DFT results

Formula & Symmetry & Method & Real part of the dielectric constant at a wavelength of 633 nm & Imaginary permittivity ε″ at 633 nm \\
\hline
BaCu2AlSe4 & I222 & r2SCAN+rVV10 & 4.8 & 1.1 \\
Ga8RhMg2 & P4/mmm & r2SCAN & -26 & 34 \\
Cu15Ni2Sr2 & R-3m & r2SCAN & -10 & 16 \\
Zr6RhGe2 & P-62m & r2SCAN & -0.53 & 19 \\
IrPd2Al8 & C2/m & r2SCAN & -0.69 & 23 \\
Mg2Rh3Sb2 & R3m & r2SCAN & -4.2 & 13 \\
PtRh2V & P4/mmm & r2SCAN & -12 & 48 \\
Nb2TiGe & Cmcm & r2SCAN & -3.9 & 22 \\
Cu2PdCa2 & Immm & r2SCAN & -6.1 & 8.5 \\
Sn2AlCaBa2 & Ibam & r2SCAN & 13 & 17 \\
InCuTi4C2 & P-6m2 & r2SCAN & 5.5 & 15 \\
Sn2CaSb2 & Cmcm & r2SCAN+rVV10 & -20 & 36 \\